First-principles data

r2SCAN+rVV10 gives Bi2PdHfO6 in Pc a cell volume per atom of 14.1 Å³/atom.

r2SCAN+rVV10 gives YbSiBr6 in P1 a cell volume per atom of 35.7 Å³/atom.

r2SCAN meta-GGA predicts that CrNiC in #57 has a cell volume per atom of 9.4 Å³/atom.

r2SCAN+rVV10 gives V2MoS6 in #156 a cell volume per atom of 17.8 Å³/atom.